We ran PET-MAD-S 1.6 (machine-learned potential) on MgCuAgI$_4$ [I-4, no. 82] and found that its shear modulus (VRH average) is 7.17 GPa, its E$_{VRH}$ is 18.80 GPa, its highest zone-center phonon frequency of the computed cell is 253.0 1/cm, its mixing enthalpy with respect to I-42m MgCu$_2$I$_4$ and I-42m MgAg$_2$I$_4$ is 1.171 meV/atom, its ν (Hill average) is 0.310 and its longitudinal wave velocity of the polycrystalline aggregate is 2.342 km/s.

When SnCoGe [F-43m, no. 216] is calculated with MACE-MPA-0 (machine-learned potential), the shear modulus (VRH average) is 34.52 GPa, the E$_{VRH}$ is 92.60 GPa, the single-crystal elastic constant C11 is 152.1 GPa, the single-crystal elastic constant C12 is 69.88 GPa, the single-crystal elastic constant C44 is 30.72 GPa and the ν (Hill average) is 0.341.

When Hg$_2$Zn$_8$S$_2$Te$_3$Se$_5$ [C2, no. 5] is calculated with Stillinger-Weber (force field), the shear modulus (VRH average) is 28.96 GPa, the E$_{VRH}$ is 76.35 GPa, the highest zone-center phonon frequency of the computed cell is 416.6 1/cm, the mixing enthalpy with respect to I-4m2 HgZn$_4$SSe$_4$ and I-4m2 HgZn$_4$STe$_4$ is 10.02 meV/atom, the ν (Hill average) is 0.318 and the longitudinal wave velocity of the polycrystalline aggregate is 4.292 km/s.

When CsLi$_3$Ta$_2$Nb$_2$S$_{12}$ [C2/m, no. 12] is calculated with MACE-MPA-0 (machine-learned potential), the shear modulus (VRH average) is 30.36 GPa, the E$_{VRH}$ is 77.83 GPa, the highest zone-center phonon frequency of the computed cell is 387.9 1/cm, the ν (Hill average) is 0.282, the longitudinal wave velocity of the polycrystalline aggregate is 4.778 km/s and the transverse elastic wave velocity in the polycrystal is 2.634 km/s.

We ran PBEsol on CdHg$_3$ZnSe$_5$ [Imm2, no. 44] and found that its shear modulus (VRH average) is 16.30 GPa, its E$_{VRH}$ is 44.42 GPa, its ν (Hill average) is 0.363, its longitudinal wave velocity of the polycrystalline aggregate is 3.253 km/s, its transverse elastic wave velocity in the polycrystal is 1.510 km/s and its θ$_D$ from the mean sound velocity is 168.2 K.

When Zn$_2$Al$_3$InSi$_2$N$_8$ [C2, no. 5] is calculated with SevenNet-0+D3(BJ) (machine-learned potential), the shear modulus (VRH average) is 93.76 GPa, the E$_{VRH}$ is 242.5 GPa, the highest zone-center phonon frequency of the computed cell is 854.0 1/cm, the mixing enthalpy with respect to I-42m ZnAl$_2$SiN$_4$ and I-42m ZnIn$_2$SiN$_4$ is 18.58 meV/atom, the ν (Hill average) is 0.293 and the longitudinal wave velocity of the polycrystalline aggregate is 8.288 km/s.

When PtSnS$_4$ [C2/m, no. 12] is calculated with rev-vdW-DF2, the shear modulus (VRH average) is 27.59 GPa, the E$_{VRH}$ is 68.50 GPa and the ν (Hill average) is 0.242.

When Cu2C3S3 [P-1] is calculated with PBEsol, the shear modulus (VRH average) is 24.05 GPa, the E$_{VRH}$ is 63.71 GPa and the ν (Hill average) is 0.325.

When Ca$_2$Nb$_4$IrPt$_3$ [Amm2, no. 38] is calculated with PET-OMAD-S (machine-learned potential) (remark: doubtful: it relaxed to a cell whose proportions differ from the given one's by over 8%), the shear modulus (VRH average) is 37.11 GPa, the E$_{VRH}$ is 102.2 GPa, the highest zone-center phonon frequency of the computed cell is 267.9 1/cm, the mixing enthalpy with respect to I4/mmm CaNb$_2$Ir$_2$ and I4/mmm CaNb$_2$Pt$_2$ is 24.54 meV/atom, the ν (Hill average) is 0.377 and the longitudinal wave velocity of the polycrystalline aggregate is 4.364 km/s.

When Ba$_3$GeO [Pm-3m, no. 221] is calculated with r2SCAN, the shear modulus (VRH average) is 27.87 GPa, the E$_{VRH}$ is 68.53 GPa, the single-crystal elastic constant C11 is 83.50 GPa, the single-crystal elastic constant C12 is 21.55 GPa, the single-crystal elastic constant C44 is 25.98 GPa and the ν (Hill average) is 0.229.

We ran MACE-MPA-0 (machine-learned potential) on Zr2VFe3 [P63/mmc] and found that its shear modulus (VRH average) is 44.94 GPa, its E$_{VRH}$ is 122.8 GPa, its single-crystal elastic constant C11 is 257.6 GPa, its single-crystal elastic constant C12 is 107.5 GPa, its single-crystal elastic constant C13 is 100.9 GPa and its single-crystal elastic constant C33 is 239.4 GPa.

When ordered ScTe$_{0.5}$Se$_{0.5}$ [R-3m, no. 166] is calculated with PET-OMAD-S (machine-learned potential), the shear modulus (VRH average) is 42.61 GPa, the E$_{VRH}$ is 107.9 GPa, the single-crystal elastic constant C11 is 132.9 GPa, the single-crystal elastic constant C12 is 37.83 GPa, the single-crystal elastic constant C13 is 57.34 GPa and the single-crystal elastic constant C33 is 119.5 GPa.

We ran SevenNet-l3i5 (machine-learned potential) on Li$_3$MnPt$_4$Sn$_4$ [P-43m, no. 215] (remark: not the ground state) and found that its shear modulus (VRH average) is 16.41 GPa, its E$_{VRH}$ is 46.22 GPa, its highest zone-center phonon frequency of the computed cell is 295.1 1/cm, its mixing enthalpy with respect to F-43m LiPtSn and F-43m MnPtSn is 8.248 meV/atom, its ν (Hill average) is 0.408 and its longitudinal wave velocity of the polycrystalline aggregate is 3.388 km/s.

We ran SevenNet-l3i5 (machine-learned potential) on YTaN$_2$O [Pnma, no. 62] and found that its shear modulus (VRH average) is 105.3 GPa, its E$_{VRH}$ is 271.0 GPa, its ν (Hill average) is 0.286, its longitudinal wave velocity of the polycrystalline aggregate is 6.504 km/s, its transverse elastic wave velocity in the polycrystal is 3.558 km/s and its θ$_D$ from the mean sound velocity is 508.6 K.

We ran EAM (force field) on Ag$_7$CuAu [Cm, no. 8] and found that its shear modulus (VRH average) is 32.54 GPa, its E$_{VRH}$ is 88.90 GPa, its highest zone-center phonon frequency of the computed cell is 179.4 1/cm, its mixing enthalpy with respect to C2/m Ag$_7$Cu$_2$ and C2/m Ag$_7$Au$_2$ is -10.26 meV/atom, its ν (Hill average) is 0.366 and its longitudinal wave velocity of the polycrystalline aggregate is 3.687 km/s.

When SrCaPd$_2$O$_6$ [Amm2, no. 38] is calculated with PBEsol, the shear modulus (VRH average) is 72.07 GPa, the E$_{VRH}$ is 186.6 GPa, the highest zone-center phonon frequency of the computed cell is 625.5 1/cm, the mixing enthalpy with respect to Cmcm CaPdO$_3$ and Cmcm SrPdO$_3$ is 6.481 meV/atom, the ν (Hill average) is 0.294 and the longitudinal wave velocity of the polycrystalline aggregate is 6.304 km/s.

We ran PET-OMat-S (machine-learned potential) on VRh$_2$ [Pnma, no. 62] and found that its shear modulus (VRH average) is 69.49 GPa, its E$_{VRH}$ is 189.2 GPa, its ν (Hill average) is 0.362, its longitudinal wave velocity of the polycrystalline aggregate is 5.599 km/s, its transverse elastic wave velocity in the polycrystal is 2.606 km/s and its θ$_D$ from the mean sound velocity is 363.5 K.

We ran PBEsol on Sn$_2$PbP$_2$Se$_6$ [P-3, no. 147] and found that its shear modulus (VRH average) is 9.97 GPa, its E$_{VRH}$ is 27.52 GPa, its single-crystal elastic constant C11 is 51.57 GPa, its single-crystal elastic constant C12 is 34.80 GPa, its single-crystal elastic constant C13 is 27.73 GPa and its single-crystal elastic constant C33 is 60.00 GPa.

When Cs$_2$TaI$_6$ [Fm-3m, no. 225] is calculated with PET-OMat-S (machine-learned potential), the shear modulus (VRH average) is 2.20 GPa, the E$_{VRH}$ is 5.97 GPa, the single-crystal elastic constant C11 is 8.16 GPa, the single-crystal elastic constant C12 is 6.54 GPa, the single-crystal elastic constant C44 is 4.16 GPa and the ν (Hill average) is 0.359.

When SrCaIr$_2$In$_8$ [Pmm2, no. 25] is calculated with PET-MAD-S 1.6 (machine-learned potential), the shear modulus (VRH average) is 37.65 GPa, the E$_{VRH}$ is 95.11 GPa, the highest zone-center phonon frequency of the computed cell is 237.4 1/cm, the mixing enthalpy with respect to Pmma SrIrIn$_4$ and Pmma CaIrIn$_4$ is 0.805 meV/atom, the ν (Hill average) is 0.263 and the longitudinal wave velocity of the polycrystalline aggregate is 3.741 km/s.

When Cd$_3$ZnS$_2$Te$_2$ [P3m1, no. 156] is calculated with Stillinger-Weber (force field), the shear modulus (VRH average) is 27.50 GPa, the E$_{VRH}$ is 70.46 GPa, the single-crystal elastic constant C11 is 87.98 GPa, the single-crystal elastic constant C12 is 34.50 GPa, the single-crystal elastic constant C13 is 34.54 GPa and the single-crystal elastic constant C33 is 100.5 GPa.

When Ba$_6$MgPbO$_2$ [Fm-3m, no. 225] is calculated with SevenNet-0 (machine-learned potential), the shear modulus (VRH average) is 13.59 GPa, the E$_{VRH}$ is 36.55 GPa, the highest zone-center phonon frequency of the computed cell is 253.5 1/cm, the mixing enthalpy with respect to Pm-3m Ba$_3$MgO and Pm-3m Ba$_3$PbO is -1.317 meV/atom, the ν (Hill average) is 0.345 and the longitudinal wave velocity of the polycrystalline aggregate is 3.345 km/s.

When NiCu$_2$Al$_2$ [Cm, no. 8] is calculated with MACE-MPA-0 (machine-learned potential), the shear modulus (VRH average) is 49.17 GPa, the E$_{VRH}$ is 131.2 GPa, the ν (Hill average) is 0.334, the longitudinal wave velocity of the polycrystalline aggregate is 5.568 km/s, the transverse elastic wave velocity in the polycrystal is 2.778 km/s and the θ$_D$ from the mean sound velocity is 399.9 K.

When MgLa$_2$Y [C2/m, no. 12] is calculated with MACE-MPA-0 (machine-learned potential), the shear modulus (VRH average) is 20.88 GPa, the E$_{VRH}$ is 51.64 GPa, the single-crystal elastic constant C11 is 60.67 GPa, the single-crystal elastic constant C12 is 9.97 GPa, the single-crystal elastic constant C13 is 27.13 GPa and the single-crystal elastic constant C33 is 44.06 GPa.